First-principles data

According to optB88-vdW//rev-vdW-DF2, the reaction Zr(N(CH3)2)4(g) → Zr(s) + 4 CH3NCH2(g) + 2 H2(g) (remark: this method missed its lab check, putting depositions too far uphill) has an electronic contribution to the reaction energy of 6.68 eV, a thermodynamic driving force as ΔG of reaction at 200 °C, each gas at 1 bar of 2.67 eV, a thermodynamic driving force as ΔG of reaction at 300 °C, each gas at 1 bar of 1.97 eV and a thermodynamic driving force as ΔG of reaction at 400 °C, each gas at 1 bar of 1.27 eV. At the HSE06 level, V_P near the interface of Al2O3 with the In-terminated (001) face of InP (7.9 Å into the InP from interface 2, the lower cation-terminated (001) face of InP against Al2O3, at a site bonded to 4 In) (remark: one site in one model; this method missed its lab check) shows a thermodynamic charge-state transition energy (+3/+1) from the valence band top of InP of 0.32 eV, a distance below the InP CBM of the Fermi level at which charge states +3 and +1 have equal formation energy of 1.00 eV, an Et − Ev (+3/+1), a-Al2O3 of 1.56 eV, an Ec − E(+3/+1), amorphous Al2O3 of 3.88 eV, a thermodynamic charge-state transition energy (+1/-1) from the valence band top of InP of 1.03 eV and a distance below the InP CBM of the Fermi level at which charge states +1 and -1 have equal formation energy of 0.29 eV. At the LC-ωPBE-D3(BJ)/SMD//B3LYP-D4 with no outer waters level, the aqueous conversion of [Sb(H2PO4)2(OH)(H2O)] (seesaw, singlet, ligand bound by 2 phosphoryl O, protonated at phosphoryl O ×4) to [Sb(H2PO4)2(OH)(H2O)2] (square pyramidal, singlet, ligand bound by 2 phosphoryl O, protonated at phosphoryl O ×4) (balanced by liquid water; ligand, in any protonation state: phosphate) (remark: not checked against measurements) shows a ΔG°(25 °C) of 3.2 kJ mol⁻¹. According to HSE06, an oxygen–oxygen defect pair (O_i–O_i) in InGaZnO4 (P2/m) (cation-ordered structure, total magnetic moment 1 μB for q = +1 and 0 μB for q = 0) (remark: one charge is never the lowest (negative U); the pair isn't bound at some charges; one vibration describes it poorly; such barriers missed their lab check, and real ones can be far lower) has a height of the crossing point above the initial-state minimum in the configuration coordinate diagram, electron capture at q = +1 of 0.11 eV. According to r²SCAN, a Ga dangling bond (backed by two As and one O) with added NH2 near the interface of Al2O3 on Ga-terminated GaAs(001) (0.7 Å beneath interface 1 in GaAs, upper cation-terminated (001) GaAs–Al2O3 interface) (remark: one site in one model; the passivant also bonds to other atoms; this method missed its lab check) has a nitrogen-hydrogen bond length, charge state 0 of 1.017 Å, a N-H stretch harmonic vibrational frequency in the 0 charge state of 3462 1/cm, an anharmonic N-H stretch vibration wavenumber, q = 0 of 3305 1/cm, a harmonic N-D stretch wavenumber at charge state 0 of 2529 1/cm and an anharmonic N-D LVM wavenumber, q = 0 of 2445 1/cm. At the r²SCAN level, an In atom (bonded to 5 O and 1 H; to 5 O without the defect; 1.96 Å from the defect) at an O vacancy holding one H (charge -1; as H on metal; the missing O was bonded to 1 In and 2 Zn; nearest metals Zn at 1.8 Å, In at 1.9 Å, Zn at 1.9 Å, In at 3.1 Å and Ga at 3.5 Å) in amorphous 3:1:2 indium-gallium-zinc oxide (remark: such values missed their lab check, which had only other elements; a learned potential made the glass; it may ionize in a larger cell; metals trap two of the electrons, and in HSE06 such forms are almost never as stable as charge +1) shows a ¹¹⁵In NMR quadrupolar coupling parameter C_Q of 128 MHz and an EFG asymmetry parameter η of 0.89. According to LAK on r2SCAN geometries, an In atom (bonded to 5 O; to 6 O without the defect; 2.68 Å from the defect) at interstitial H (charge -1; as H on metal; nearest metals In at 1.7 Å, Ga at 2.6 Å, In at 2.7 Å, Ga at 2.8 Å and Zn at 2.8 Å) in amorphous 1:4:1 indium-gallium-zinc oxide (remark: such values missed their lab check, which had only other elements; a learned potential made the glass; usually not the lowest form at this charge) has a ¹¹⁵In NMR quadrupolar coupling parameter C_Q of -113 MHz. According to HSE06 ΔSCF, a Zn atom (bonded to 4 O at 1.84 to 2.14 Å; 3.5 Å from the defect's centre; 1.6 Å into the amorphous InGaZnO4 from the interface) at an O vacancy with added H (charge +1; 0.1 Å into the amorphous SiO2 from the interface) in a stack of a-SiO2/a-InGaZnO4 stack (model 2) (remark: atoms' shifts narrowly missed their lab check; one small model of the interface; includes a wider rearrangement of the stack) has a Zn 2p chemical shift relative to the same atom in the absence of the defect of 0.46 eV.